First-principles data

Sn<sub>4</sub>Zr<sub>2</sub>S<sub>5</sub>ClSe<sub>6</sub> in #156 (middle dopant–dopant configuration) was studied in PET-MAD-S 1.6+D3(BJ) (machine-learned potential), where its interaction energy of the pair (negative for attraction) equals 0.291 eV. Within BEEF-vdW, Ca3Mn6S2I16 in Cm (middle pair) (remark: doubtful: it includes the strain energy of another functional's geometry) is found to have an interaction energy of the pair (negative for attraction) of 0.004 eV. Al<sub>6</sub>Ga<sub>12</sub>O<sub>2</sub>N<sub>13</sub>As<sub>3</sub> in #143 (large pair separation) was studied in SevenNet-l3i5 (machine-learned potential) (remark: doubtful: the cells may differ in a second way, such as a distortion that only some of them made, so their differences needn't come from the stated change), where its interaction energy of the pair (negative for attraction) equals -0.397 eV. Within r²SCAN+SOC, PtTi<sub>7</sub>C<sub>5</sub> in #8 (large pair separation) (remark: doubtful: it includes the strain energy of another functional's geometry) is found to have an interaction energy of the pair (negative for attraction) of 1.063 eV.